Simulation summary

WOF4(ads) on Si-terminated t-WSi2(112) (H precoverage = 7.2 nm⁻²), 1.24 nm² cell by optB88-vdW//rev-vdW-DF2 (remark: the same calculation in rev-vdW-DF2 missed its lab check on clean surfaces; it binds differently on the clean surface) => ΔΔE_ads vs. clean surface (positive = weaker binding) 0.08 eV